First-principles data

When La₃NiAl₂O₉ (P-3m1) is calculated with r²SCAN+U, the closest Al–O contact distance is 1.87 Å, the closest Ni–O contact distance is 1.94 Å and the closest La–O contact distance is 2.65 Å.